1. Mn4Ta3W (Im-3m): r2SCAN meta-GGA magnetization M 0.00 μ_B/atom
2. IInNi3O8 (P-1): r2SCAN+U magnetization M 0.00 μ_B/atom